r2SCAN with HSE06's shift gives amorphous Si₂₆.₈Mg₈.₇B₃.₉O₄₅.₄N₁₅.₁ (remark: a learned potential made the glass) a theoretical Tauc bandgap E_g of 5.57 eV and a refractive index at 633 nm of 1.633.

HSE06 gives amorphous Si oxynitride with 23% N (remark: a learned potential made the glass) a theoretical E_g including tail states of 4.68 eV.

r²SCAN predicts that amorphous Hf₂₉.₈Ba₅.₃O₆₄.₉ (remark: a learned potential made the glass) has a static relative permittivity of 18.0.

r²SCAN predicts that amorphous Ga₂₃.₉Sn₉.₁W₃.₃O₆₃.₈ (remark: a learned potential made the glass) has a static relative permittivity of 12.4.

r2SCAN+rVV10 gives amorphous germanium-arsenic-antimony-selenium (9 at.% Ge, 10 at.% As, 11 at.% Sb and 70 at.% Se) (remark: a learned potential made the glass) a density ρ of 4.576 g/cm3, an E-modulus of 16.0 GPa, an average coordination number Z of 2.41, an average bond distance of 2.462 angstrom and a per-atom formation energy of -0.0959 eV per atom.

r2SCAN with HSE06's shift predicts that amorphous arsenic-selenium-sulfur (46 at.% As, 34 at.% Se and 20 at.% S) (remark: a learned potential made the glass; this method failed a lab check: Tauc gap, between like materials) has a theoretical Tauc bandgap E_g of 1.50 eV.

r2SCAN with HSE06's shift predicts that amorphous In₁₉.₅Ge₇.₄Sn₅W₃.₅O₆₄.₆ (remark: a learned potential made the glass) has a theoretical Tauc bandgap E_g of 3.14 eV and a refractive index at 633 nm of 2.011.

HSE06 gives amorphous Si₂₀.₁Al₁₀.₁La₅.₈O₆₄ (remark: a learned potential made the glass) a theoretical E_g including tail states of 5.75 eV.

r2SCAN+rVV10 gives amorphous Hf₂₈.₉Zr₆.₃O₅₃.₁N₁₁.₇ (remark: a learned potential made the glass) a density ρ of 8.816 g/cm3, an E-modulus of 146 GPa, an average cation CN of 6.18, an average bond distance of 2.123 angstrom and a per-atom formation energy of -3.30 eV per atom.

r2SCAN+D3 gives amorphous germanium-silicon-antimony-sulfur (19 at.% Ge, 14 at.% Si, 24 at.% Sb and 43 at.% S) (remark: a learned potential made the glass) a ΔE_form of -0.259 eV per atom.

r²SCAN predicts that amorphous Si₂₂.₇Ta₁₀.₂O₅₉N₈ (remark: a learned potential made the glass) has a ΔE_form of -2.649 eV per atom.

r2SCAN with HSE06's shift gives amorphous Al₂₂.₂Y₁₃.₂Sr₅.₈O₅₈.₈ (remark: a learned potential made the glass) a theoretical Tauc bandgap E_g of 5.50 eV and a refractive index at 633 nm of 1.778.

r2SCAN with HSE06's shift predicts that amorphous Al₃₂.₈La₄Y₃.₂O₆₀ (remark: a learned potential made the glass) has a refractive index at 633 nm of 1.755.

r2SCAN+rVV10 predicts that amorphous Si50B24Mg19Al7 oxide (remark: a learned potential made the glass) has a density ρ of 2.391 g/cm3, an E-modulus of 68.7 GPa, an average cation CN of 3.93, an average bond distance of 1.679 angstrom and a per-atom formation energy of -2.87 eV per atom.

r2SCAN+D3 predicts that amorphous As51Se49 (remark: a learned potential made the glass) has a theoretical E_g (without band tails) of 1.61 eV.

r²SCAN predicts that amorphous Al₂₁.₈Hf₁₀.₄Zr₄.₈O₆₃ (remark: a learned potential made the glass) has a static relative permittivity of 14.5.

r²SCAN gives amorphous Co55B22Fe18Sc5 (remark: a learned potential made the glass) a density ρ of 7.572 g/cm3, an average coordination number Z of 12.1, an average bond distance of 2.445 angstrom and a per-atom formation energy of -0.0442 eV per atom.

r2SCAN with HSE06's shift predicts that amorphous Si₂₃.₆Zr₅.₅Al₅.₁O₆₅.₈ (remark: a learned potential made the glass) has a theoretical Tauc bandgap E_g of 6.03 eV and a refractive index at 633 nm of 1.595.

r2SCAN with HSE06's shift predicts that amorphous Zn₂₉.₉In₉.₂Ga₆.₉O₅₄ (remark: a learned potential made the glass) has a refractive index at 633 nm of 2.072.

r²SCAN gives amorphous In₃₃Si₅.₈O₆₁.₂ (remark: a learned potential made the glass) a static relative permittivity of 13.7.

r2SCAN+rVV10 gives amorphous Zr₂₄.₂Hf₇.₉Y₇.₅O₃₀.₂N₃₀.₂ (remark: a learned potential made the glass) a density ρ of 6.297 g/cm3, an E-modulus of 140 GPa, an average cation CN of 5.78, an average bond distance of 2.185 angstrom and a per-atom formation energy of -2.67 eV per atom.

r2SCAN+rVV10 gives amorphous SiB₁.₄C₀.₄₅₇ (ρ = 2.218 g/cm³) (remark: a learned potential made the glass) an E-modulus of 160 GPa, an average coordination number Z of 4.37, an average bond distance of 1.935 angstrom, a per-atom formation energy of 0.358 eV per atom and a p of -6.6 GPa.

r2SCAN with HSE06's shift gives amorphous germanium-tellurium-selenium (26 at.% Ge, 45 at.% Te and 29 at.% Se) (remark: a learned potential made the glass; this method failed a lab check: Tauc gap, between like materials) a theoretical Tauc bandgap E_g of 0.897 eV.

r2SCAN+rVV10 gives amorphous Si:H (91 at.% Si and 9 at.% H, ρ = 2.226 g/cm³) (remark: a learned potential made the glass) an E-modulus of 104 GPa, an average bond distance of 2.357 angstrom, a per-atom formation energy of 0.262 eV per atom and a p of 0.013 GPa.